We ran r2SCAN+rVV10 on RhTe5 (rhodium telluride) (Cmmm, No. 65) and found that its average Bader charge of Rh is -0.13 e and its average Bader charge of Te is 0.03 e.
When Pd2TiTe6 (palladium titanium telluride) (C2/m, No. 12) is calculated with r2SCAN+rVV10, the average Bader charge of Pd is -0.14 e, the average Bader charge of Ti is 1.51 e and the average Bader charge of Te is -0.20 e.
When Mo4GaAlC2 (P-6m2) is calculated with r²SCAN, the average Bader charge of Mo is 0.62 e, the average Bader charge of Ga is -0.22 e, the average Bader charge of Al is 0.65 e and the average Bader charge of C is -1.45 e.
When BaO7Te3 (P21/c, No. 14) is calculated with r²SCAN, the average Bader charge of Ba is 1.71 e, the average Bader charge of Te is 2.34 e and the average Bader charge of O is -1.25 e.